Calculated properties

According to PBEsol, Sc2NS in R-3m has a cell length a of 3.338 Å, a c lattice constant of 17.30 Å, a D_calc of 4.059 g cm⁻³ and an average nearest-neighbor distance of 2.337 Å. At the r²SCAN level, Ag in Fm-3m (-1.5% biaxial strain in the (111) plane) shows a cell length a of 4.080 Å, a D_calc of 10.55 g cm⁻³, an average nearest-neighbor distance of 2.859 Å, a shortest Ag–X distance (X in the first shell) of 2.859 Å, a first-shell Ag bond distance (max.) of 2.911 Å and an εzz (z normal to the (111) plane) of 1.199 %. In the lab, unstrained Ag (Fm-3m) shows a density of 10470 kg/m³ (298 K). In the lab, unstrained Ag (fcc, Fm-3m) shows a = 4.09 Å. According to r²SCAN, 10H-SiC in P3m1 (under 4 GPa) has a cell length a of 3.061 Å, a c lattice constant of 25.04 Å, a D_calc of 3.277 g cm⁻³, an average nearest-neighbor distance of 1.874 Å, a shortest Si–X distance (X in the first shell) of 1.873 Å and a first-shell Si bond distance (max.) of 1.883 Å. Experiment gives SiC (10H, P3m1) at ambient pressure a = 3.08, c = 25.18 Å. Experiment gives SiC (phase not stated) at ambient pressure a density of 3.17 g/cm³ (293 K). At the r²SCAN level, Ta2ZrC in Cmmm (+2% (001) biaxial strain) shows a cell length a of 4.931 Å, a b-axis length of 8.904 Å, a c lattice constant of 3.058 Å, a D_calc of 11.50 g cm⁻³, an average nearest-neighbor distance of 2.224 Å and a shortest C–X distance (X in the first shell) of 2.144 Å. At the r²SCAN level, GaCuRhCa2 in Imm2 (under 0.5 GPa) shows a cell length a of 4.166 Å, a b-axis length of 8.982 Å, a c lattice constant of 5.441 Å, a D_calc of 5.160 g cm⁻³, an average nearest-neighbor distance of 2.708 Å and a shortest Ca–X distance (X in the first shell) of 3.036 Å. According to r²SCAN, Mg3BN3 in P4/mmm has a cell length a of 3.077 Å, a c lattice constant of 7.846 Å, a D_calc of 2.810 g cm⁻³, an average nearest-neighbor distance of 1.749 Å, a shortest B–X distance (X in the first shell) of 1.340 Å and a first-shell B bond distance (max.) of 1.340 Å. As measured, Mg3BN3 (tetragonal, high-pressure phase) has a density of 2.8 g/cm³ (calculated from lattice parameters). At the HSE06 level, Ga4InP2As3 in R3m (+1.2% (0001) biaxial strain) shows a cell length a of 4.066 Å, a c lattice constant of 49.02 Å, a D_calc of 4.830 g cm⁻³, an average nearest-neighbor distance of 2.431 Å, a shortest As–X distance (X in the first shell) of 2.460 Å and a first-shell As bond distance (max.) of 2.639 Å. At the r²SCAN level, PbZnAg2Te4 in I-42m (under 3 GPa) shows a cell length a of 6.245 Å, a c lattice constant of 12.73 Å, a D_calc of 6.679 g cm⁻³, an average nearest-neighbor distance of 2.665 Å, a shortest Ag–X distance (X in the first shell) of 2.707 Å and a first-shell Ag bond distance (max.) of 2.707 Å.